DFT results

At the PBEsol on rescaled r2SCAN geometries level, a freestanding nanowire (growth direction [2-1-10], diameter 0.62 nm) of Ru (P6_3/mmc, No. 194) (6 atoms per unit cell) (remark: functionals differ widely on its moments) shows a maximum atomic magnetic moment of 0.21 μ_B, an algebraically smallest magnetic moment on any atom (largest moment defined as positive) of -0.05 μ_B and a sum of local magnetic moments per 6-atom cell of 0.87 μ_B.

According to HSE06-D3(BJ)//r2SCAN+rVV10 with a CCSD(T) cluster correction, the reaction O-SiH2I* + H → O-SiHI* + H2 (hydrogen abstraction by a radical; following O-H* + SiH2I2 → O-SiH2I* + HI; the grafted Si is bonded to one O of the surface) on α-cristobalite SiO2(101) surface with 4.9 single silanol groups/nm² (simulation box cross-sectional area: 1.63 nm2) (remark: not checked against measurements; no saddle was found) has an overall energy barrier including desorption (largest rise from any state to a subsequent one) of 0.10 eV.

At the r2SCAN+rVV10 level, the removal of one surface atom as GeH3(g) on initially bare Ge(100), with buckled dimers (p(2×2)), after adsorbing 12.5 H per nm² (1.28 nm² cell) (remark: not checked against measurements; a rebuilt layer, which a real surface needn't reach; an upper bound) shows a minimum removal energy over the sites sampled, any ligands coming from the surface of 2.74 eV.

According to DFT-PBEsol, the band of the antisymmetric Si-H stretch of SiH2 bonded to C and Si (one mode per cell) at the reacting site after the step Si2H6(g) → Si2H5* + H* (at the two atoms of one dimer (bare Si and bare C)) on clean, 2×1-reconstructed (001) face of silicon (computational cell 2.4 nm² in area) (remark: not checked against measurements; the product may have lower forms; rough, from few k-points) has a sum of the two in-plane components of the infrared intensity per cell of 140 km/mol.

At the LAK on r2SCAN geometries level, I-substituted β-Ga2O3 (C2/m, I on O sites, I/(I+O) = 2.78 at.%, 1.6×10²¹ cm⁻³) (periodic array of neutral dopants, site beside 3 Ga (1 of them tetrahedral), at the undoped r2SCAN lattice, no spin-orbit coupling) (remark: not checked against measurements; forms that distort the whole host were lower) shows a Fermi velocity relative to that of the undoped band, corrected for supercell zone folding of 1, an unfolded-band spectral weight at kF of 88 %, a projection of the band onto I atoms at the Fermi surface of 1.8 % and a projected weight of the undoped band on the atom to be replaced, at the Fermi surface of 1.4 %.

According to r2SCAN-D4//ωB97X-D3(BJ), the gas-phase ligand exchange Ir(acac)(CO)2 + SiH2Cl2 → IrH(CO)2 + SiHCl2OC(CH3)(CHC(CH3)(O)) (acac: acetylacetonate) (remark: not checked against measurements; the saddle lies below the separated products) has an enthalpy of the singlet transition state relative to the separated reactants at 298 K of 89.3 kJ mol⁻¹.

According to DFT (r2SCAN), an O atom (bonded to 2 In, 1 Ga and 1 Zn; 2.79 Å from the defect) at interstitial H (charge -1; as a hydroxyl; nearest metals Zn at 2.4 Å, Zn at 2.4 Å, In at 2.7 Å, In at 2.7 Å and Ga at 2.7 Å) in amorphous In-Ga-Zn oxide (In:Ga:Zn = 5:1:3) (remark: not checked against measurements; a learned potential made the glass; it may ionize in a larger cell; metals trap two of the electrons, and in HSE06 such forms are almost never as stable as charge +1; without the cell's charged background, about 0.2 eV higher per unit of positive charge; with the core hole its sign may differ) has an initial-state O 1s core-level binding energy shift relative to the O average in the defect-free film of 0.68 eV and an O 1s binding energy shift without final-state effects, relative to the same atom in the absence of the defect of 0.05 eV.

At the DFT (r2SCAN) level, an O atom (bonded to 3 Ga; 3.29 Å from the defect) at an O vacancy holding one H (charge -1; as H on metal; the missing O was bonded to 2 In and 1 Zn; nearest metals Zn at 1.4 Å, Ga at 1.5 Å, In at 2.4 Å, Zn at 2.9 Å and Zn at 3.5 Å) in melt-quenched amorphous InGaZnO4 (quench rate 3 K/ps) (remark: such values missed their lab check; a learned potential made the glass; metals trap two of the electrons, and in HSE06 such forms are almost never as stable as charge +1) shows a ¹⁷O quadrupole coupling constant (C_Q) of 4.99 MHz and an electric field gradient asymmetry parameter of 0.37.

At the ωB97M-V//r2SCAN+rVV10 level, the reaction O-H* + RuCp2 → O-Ru(C5H5)* + CpH (RuCp2 = bis(cyclopentadienyl)ruthenium) on OH-terminated amorphous HfO2 (6.7 OH nm⁻²) (1.19 nm² of surface per supercell) (remark: r2SCAN+rVV10 missed its lab check on barriers; one patch of a glass that a learned potential made) shows an Ea from the adsorbed state of 2.46 eV and a ΔE‡ relative to the separated reactants of 1.30 eV.

At the DFT (r2SCAN) level, crystalline InGaZnO4 (R3m) at a substitutional Hf doping level of 3.1×10²¹/cm³ (In-site fraction 25%) (crystal with layered Ga/Zn ordering, ordered array of neutral dopants, undoped r2SCAN cell) (remark: not checked against measurements) shows a mean Δa/a0 (free cell) of 0.374 %, an eigenstrain along the c axis of 0.450 %, a lattice strain perpendicular to the c axis upon cell relaxation of 0.336 %, a fractional lattice constant change divided by dopant number density of 1.22 Å³ and a calculated Eg(strained) − Eg(unstrained) for the dopant-induced lattice strain alone of -0.045 eV.

According to r2SCAN + harmonic transition-state theory, a regular Si-O bond near the interface of SiO2 on Si0.5Ge0.5(001) strained to Si (0.6 Å into the Si0.5Ge0.5 from interface 1, total charge 0, reaction: Si-O + H2 → Si-H + H-O) (remark: one path at one site in one model; only H's modes are counted; no tunnelling; not checked against measurements) has a KIE (kH/kD) of the reverse reaction at 125 °C of 4.3 and a KIE (kH/kD) of the reverse reaction at 400 °C of 2.6.

According to rev-vdW-DF2, a 3-atom Rh cluster on bare α-Al2O3(0001) (lowest form found, unreacted with the surface) (remark: the same calculation in r2SCAN+rVV10 missed its lab check) has an average adatom–adatom binding energy per atom of the cluster, isolated-adatom reference (positive = attractive) of 1.09 eV, an energy to remove one atom from the cluster as an isolated adatom of 1.87 eV, an energy per metal atom referenced to the bulk phase of the metal of 2.72 eV and a binding energy per atom relative to free atoms (positive = bound) of 3.39 eV.

According to scalar-relativistic LDA, a pair of neutral Zr and Mo atoms in vacuum (lowest electronic state found, relative to the separated-atom limit) (remark: not checked against measurements) has an interaction potential at an internuclear distance of 0.3 Å of 10136.9 eV, an interaction potential at an internuclear distance of 0.35 Å of 6843.3 eV, an interaction potential at an internuclear distance of 0.4 Å of 4872.2 eV, an interaction potential at an internuclear distance of 0.45 Å of 3432.5 eV, an interaction potential at an internuclear distance of 0.5 Å of 2455.3 eV and an interaction potential at an internuclear distance of 0.6 Å of 1363.6 eV.

At the r2SCAN ΔSCF on HSE06 geometries level, an O atom (bonded to 1 H at 0.97 Å and 2 Al at 1.87 to 1.88 Å; bonded to the added H; 2.7 Å into the amorphous Al2O3 from the interface) at an O vacancy with added 2 H (charge +4; 1.6 Å into the amorphous Al2O3 from the interface) in a stack of amorphous Al2O3 film on amorphous InGaZn4O7 (remark: atoms' shifts narrowly missed their lab check; one small model of the interface; includes a wider rearrangement of the stack; atoms move off their sites; the passivant doesn't stay bonded at the defect) shows an O 1s binding energy shift with respect to the same atom without the defect of 2.91 eV.

According to CCSD(T)//ωB97X-D3(BJ), the gas-phase dissociative electron attachment e⁻ + HfCpF2 → HfCpF⁻ + F (remark: not checked against measurements) has a minimum energy thermochemically required for the reaction at 0 K of 6.06 eV.

According to transition-state theory on CCSD(T)//PBE0-D3(BJ), the gas-phase reaction SiMe3(NC4H8) + H2O → SiMe3(OH) + pyrrolidine (NC4H8: pyrrolidino) (remark: not checked against measurements; the barrier from the reactants' complex may be much higher) has a base-10 logarithm of the per-molecule reaction rate in s⁻¹ at 200 °C and p(co-reactant) = 100 Pa of -7.6, a base-10 logarithm of the per-molecule reaction rate in s⁻¹ at 300 °C and p(co-reactant) = 100 Pa of -6.0 and a base-10 logarithm of the per-molecule reaction rate in s⁻¹ at 400 °C and p(co-reactant) = 100 Pa of -4.8.

At the HSE06 ΔSCF on r2SCAN geometries level, an O atom (neighbours Zn at 2.01 Å (which has 4 O), Zn at 2.04 Å (4 O), Zn at 2.06 Å (4 O), In at 2.08 Å (4 O); 2.42 Å from the defect) at an O vacancy holding one H (charge +1; as H on metal; the missing O was bonded to 2 In and 2 Zn; nearest metals Zn at 2.0 Å, In at 2.3 Å, Zn at 2.4 Å, In at 2.5 Å and Zn at 2.9 Å) in amorphous indium gallium zinc oxide with an atomic ratio of In:Ga:Zn = 5:1:6 (remark: not checked against measurements; a learned potential made the glass; without the cell's charged background, about 0.2 eV higher per unit of positive charge) shows an EB(O 1s) − ⟨EB(O 1s, defect-free film)⟩ of 0.14 eV.

According to ωB97M-V//ωB97X-D3(BJ), the gas-phase dissociation Mg(NMe2)(OH) → Mg(OH) + NMe2 (remark: not checked against measurements) has a bond dissociation energy (BDE) at 0 K of 2.90 eV.

At the HSE06 on r2SCAN geometries level, an O atom (bonded to 3 In and 1 Ga; 3.51 Å from the defect) at interstitial H (charge +1; as a hydroxyl; nearest metals In at 2.6 Å, Zn at 2.6 Å, In at 2.7 Å, In at 2.8 Å and Ga at 3.2 Å) in amorphous indium gallium zinc oxide with an atomic ratio of In:Ga:Zn = 4:1:1 (remark: such values missed their lab check; a learned potential made the glass) shows a ¹⁷O quadrupole coupling constant (C_Q) of -2.96 MHz.

According to RPBE//rev-vdW-DF2, Ti(N(CH3)2)Cl2* → TiCl2* + N(CH3)2* on the N/Ti-terminated TiN(100) surface has an energy barrier for the surface reaction from the adsorbed initial state of 1.58 eV.

According to DD-PBE0, interstitial F in non-crystalline In-Ga oxide of metal ratio In:Ga = 3:1 (site where it relaxes to a fluoride ion in charge state -1, F coordinated to two In atoms at 2.07 and 2.08 Å, EF at the CBM, relative to ½F2) (remark: a learned potential made the glass; not checked against measurements; one site in one model) has an E^f (q = -1) of -3.05 eV.

According to ωB97X-D3(BJ), the exchange reaction MoOF4(g) + SiH(CH3)3(g) → MoH(O)F3(g) + SiF(CH3)3(g) has a singlet TS entropy relative to isolated reactants (T = 298 K, p = 1 bar) of -172.2 J/(mol K) and a zero-point vibrational energy contribution to the enthalpy of activation from separated reactants along the singlet path of 4.6 kJ mol⁻¹.

According to RPBE on r2SCAN geometries, Au in solid solution in MoSi2 (I4/mmm, No. 139) (rich limits from the elemental reference phases or the onset of spontaneous vacancy formation, neglecting secondary compound phases) (remark: not checked against measurements; may not be converged with the cell's size; this route is in doubt) has an equilibrium activation energy for diffusion by the interstitial mechanism, relative to its most stable site (Mo-rich limit) of 5.06 eV and an equilibrium activation energy for diffusion by the interstitial mechanism, relative to its most stable site (Si-rich limit) of 4.53 eV.

At the r2SCAN-D4/SMD//B3LYP-D4 with 12 explicit outer waters level, the aqueous-phase ligand substitution [Cu(H2O)6]²⁺ + C6H4O2²⁻ → [Cu(C6H4O2)(H2O)2] + 4 H2O (ligand, in any protonation state: catecholate) (remark: the same calculation in ωB97M-V/SMD missed its lab check; the method's mean absolute error on like measurements is 1.9 log units; a ligand is largely a radical, so the oxidation state is only formal) shows a common logarithm of the equilibrium binding constant at 25 °C of 14.7.